{"compound": "WMn2Al", "space_group": "Fm-3m, #225", "method": "DFT (LDA)", "density of electronic states g(E) within roughly 0.2 eV on either side of the Fermi level [states/eV per atom]": 0.896, "mean Fermi velocity ⟨vF⟩ [10⁵ m/s]": 2.352, "spin polarisation of the electronic states near the Fermi level [%]": -45.83, "max. atomic spin moment ms [Bohr magnetons]": 0.521}
{"compound": "Pt8Ge", "space_group": "I4/mmm", "system": "(100) surface, 16.5 Å film", "method": "DFT-HSE06", "computed electronic band gap [eV]": 0.0}
{"compound": "Ti3N", "space_group": "R-3c, #167", "method": "vdW-DF3-opt1", "remark": "doubtful: it includes the strain energy of another functional's geometry", "heat of formation [eV atom⁻¹]": -1.1}
{"compound": "Mg2Cd3Zn3S8", "space_group": "Pm, #6", "system": "Mg-site Cu (Cu_Mg) (site 2 of 2), 1 in every 4 substituted", "method": "DFT-r2SCAN", "substitution energy [eV]": 3.5}
{"compound": "germanium", "space_group": "P43212, #96", "system": "substitutional Te (Te_Ge) (site 2 of 2), doped with 4.17% tellurium", "method": "DFT-HSE06", "computed HOMO-LUMO energy gap ΔEHL [eV]": 0.000}
{"compound": "CrPdAs", "space_group": "P-62m, #189", "system": "As-site P (P_As) (next to 6 Cr and 3 Pd), doped with 16.7% phosphorus", "method": "DFT (LDA)", "density of electronic states g(E) within roughly 0.4 eV on either side of the Fermi level [states/eV per atom]": 0.655, "spin polarisation of the electronic states near the Fermi level [%]": 24.53, "total magnetization of the cell [Bohr magnetons]": 17.09, "max. atomic spin moment ms [Bohr magnetons]": 2.512}
{"compound": "Ba2HgO2Br2", "space_group": "C2/m, #12", "system": "(010) facet, slab thickness = 8.5 Å", "method": "r²SCAN+D4", "remark": "doubtful: it includes the strain energy of another functional's geometry", "γ_surf [J/m^2]": 0.5}
{"compound": "Mg2PbS3", "space_group": "P-3m1, #164", "system": "(11-20) facet, slab thickness = 7.6 Å", "method": "DFT-r2SCAN", "valence band maximum below the vacuum level [eV]": 5.1}
{"compound": "VMo2CrN4", "space_group": "P3m1, #156", "system": "(11-20) facet, slab thickness = 5.5 Å", "method": "DFT-HSE06", "remark": "doubtful: it includes the strain energy of another functional's geometry", "γ_surf [J/m^2]": 2.8}
{"compound": "mercury selenide", "space_group": "Pmn21, #31", "method": "DFT-HSE06", "remark": "doubtful: it includes the strain energy of another functional's geometry", "heat of formation [eV atom⁻¹]": -0.2, "experiment": "HgSe (α, F-43m): formation enthalpy = -60 kJ/mol (298.15 K, third-law evaluation, gas flow vapour pressure)"}
{"compound": "SrMoO4", "space_group": "P21/c", "system": "Ta substituting for Mo, 1 in 4", "method": "DFT-r2SCAN", "total magnetization of the cell [Bohr magnetons]": 1, "max. atomic spin moment ms [Bohr magnetons]": 0.705}
{"compound": "Zr3In", "space_group": "P63/mmc, #194", "system": "(0001) facet, slab thickness = 10.3 Å", "method": "DFT (LDA)", "density of electronic states g(E) within roughly 0.2 eV on either side of the Fermi level [states/eV per atom]": 1.553}
{"compound": "Ga6Al2P3As5", "space_group": "Pm, #6", "system": "neutral antisite As on the Al sublattice (As_Al) (site 2 of 2), 32-atom cell, chemical potentials of the pure elements", "method": "DFT-r2SCAN", "formation energy [eV]": 2.9}
{"compound": "In3SbSe2", "space_group": "I4/mmm", "system": "neutral Sb-on-In antisite (next to 1 Sb and 5 Se), 30-atom cell", "method": "HISS", "density of electronic states g(E) within roughly 0.4 eV on either side of the Fermi level [states/eV per atom]": 0.255}
{"compound": "Zr3MoC2N2", "space_group": "Cm, #8", "system": "(010) facet, slab thickness = 6.4 Å", "method": "r²SCAN+SOC", "electron work function [eV]": 3.1}
{"compound": "AuGa", "space_group": "Pnma, #62", "method": "WC", "density of electronic states g(E) within roughly 0.4 eV on either side of the Fermi level [states/eV per atom]": 0.274}